r2SCAN meta-GGA run on orthorhombic Ni₂CuSn (Ama2), P = 4 GPa finished: electronic density of states near the Fermi level (within about 0.2 eV) = 0.547 states/eV per atom
DFT (PBEsol) run on monoclinic Cu₃Co₄Ru (Cm) finished: electronic density of states near the Fermi level (within about 0.2 eV) = 0.967 states/eV per atom, spin polarization near EF = -56.39 %, maximum local spin moment = 1.712 μ_B
r2SCAN meta-GGA run on tetragonal Sr₂Zn₄GeSi₃ (P4̄m2), +1% (001) biaxial strain finished: electronic density of states near the Fermi level (within about 0.2 eV) = 0.199 states/eV per atom, strain energy = 1.695 meV atom⁻¹, ⟨σ∥⟩ (tension positive) = 1.352 GPa
HSE06 hybrid DFT run on monoclinic SnWSe₄ (C2/m) finished: electronic density of states near the Fermi level (within about 0.2 eV) = 0.252 states/eV per atom
HSE06 hybrid DFT run on triclinic MnTe₅F (P1̄) finished: electronic density of states near the Fermi level (within about 0.2 eV) = 0.229 states/eV per atom, spin polarization near EF = 35.12 %, maximum local spin moment = 4.432 μ_B
vdW-DF2 run on YIr2GeP (I4mm) finished: electronic density of states near the Fermi level (within about 0.2 eV) = 0.373 states/eV per atom
vdW-DF-C09 run on tetragonal IrCu₇ (P4/mmm), under +3.6% shear between [100] and [001] finished: electronic density of states near the Fermi level (within about 0.2 eV) = 0.458 states/eV per atom
OFR2 run on cubic YPo (Fm3̄m) finished: electronic density of states near the Fermi level (within about 0.2 eV) = 0.650 states/eV per atom, Fermi-surface average of vF = 7.125 10⁵ m/s
r2SCAN meta-GGA run on rhombohedral NiSbSn (R3̄m), -1.5% (0001) biaxial strain finished: electronic density of states near the Fermi level (within about 0.2 eV) = 0.504 states/eV per atom, strain energy = 0.827 meV atom⁻¹, ⟨σ∥⟩ (tension positive) = -0.348 GPa
SCAN run on tetragonal Y₄AgZn (P4/mmm) finished: electronic density of states near the Fermi level (within about 0.2 eV) = 1.288 states/eV per atom
DFT-LDA run on monoclinic Hf₂ZrTiN₄ (C2/m), uniaxial strain ∥ [100]: +1% finished: electronic density of states near the Fermi level (within about 0.2 eV) = 0.365 states/eV per atom
r2SCAN+SOC run on tetragonal TaRe₂Ga (P4/mmm) finished: electronic density of states near the Fermi level (within about 0.2 eV) = 0.752 states/eV per atom
DFT (PBEsol) run on Sc2Ni3MnGe4 (P-4m2) finished: electronic density of states near the Fermi level (within about 0.2 eV) = 0.583 states/eV per atom, spin polarization near EF = -6.96 %, maximum local spin moment = 2.069 μ_B
DFT-LDA run on Y6Sc2CN (P4/mmm) finished: electronic density of states near the Fermi level (within about 0.2 eV) = 1.524 states/eV per atom
HISS run on tetragonal MgY₂GaO (P4/mmm) finished: electronic density of states near the Fermi level (within about 0.2 eV) = 0.497 states/eV per atom
r2SCAN meta-GGA run on TaMnPd6 (P4/mmm), at 10 GPa finished: electronic density of states near the Fermi level (within about 0.2 eV) = 0.281 states/eV per atom, spin polarization near EF = 19.62 %, maximum local spin moment = 4.295 μ_B, local orbital moment on the most magnetic species = 0.010 μ_B
MS1 run on orthorhombic AgCu₄Mg₃Zn (Fmm2) finished: electronic density of states near the Fermi level (within about 0.2 eV) = 0.282 states/eV per atom
HSEsol+SOC run on TiNbSb (I4/mmm) finished: electronic density of states near the Fermi level (within about 0.2 eV) = 0.499 states/eV per atom, ΔE (vs. I4mm phase) = -54.22 meV atom⁻¹
r2SCAN meta-GGA run on tetragonal LuNiGa₅ (P4/mmm), +4.5% biaxial (001) strain at constant perpendicular cell length finished: electronic density of states near the Fermi level (within about 0.2 eV) = 0.374 states/eV per atom, strain energy = 39.84 meV atom⁻¹, ⟨σ∥⟩ (tension positive) = 7.689 GPa
SCAN run on hexagonal Ti₆PdSe₂ (P6̄2m), keeping the Zr₆PdSe₂ lattice finished: electronic density of states near the Fermi level (within about 0.2 eV) = 0.721 states/eV per atom
DFT (PBEsol) run on orthorhombic Ti₂V₂CN₃ (Cmmm) finished: electronic density of states near the Fermi level (within about 0.2 eV) = 0.520 states/eV per atom
optB88-vdW run on NaCl-type HgSe, P = 1.5 GPa finished: electronic density of states near the Fermi level (within about 0.2 eV) = 0.553 states/eV per atom, Fermi-surface average of vF = 6.423 10⁵ m/s
DFT (PBEsol) run on tetragonal Ru₄IrRhSi₂ (P4̄m2), keeping the Fe₄IrRhSi₂ lattice finished: electronic density of states near the Fermi level (within about 0.2 eV) = 1.431 states/eV per atom, spin polarization near EF = -9.51 %, maximum local spin moment = 0.677 μ_B
DFT-LDA run on TaRu2Co (Pmm2) finished: electronic density of states near the Fermi level (within about 0.2 eV) = 1.113 states/eV per atom